DFT results

crystal  space group  system  functional  V/N [Å3/atom]
cubic HgMnF<sub>4</sub>  P-43m  -  DFT-PBEsol  18.4
rhombohedral AlGaMgO<sub>4</sub>  R3m  -  DFT-PBEsol  10.3
rhombohedral ordered In<sub>0.75</sub>Ga<sub>0.25</sub>N  R3m  -  MACE-MPA-0 (machine-learned potential)  15.1
orthorhombic ordered Ni<sub>2</sub>Ge<sub>0.75</sub>Si<sub>0.25</sub>  Pmm2  -0.75% uniaxial strain parallel to [010]  DFT-r2SCAN  11.3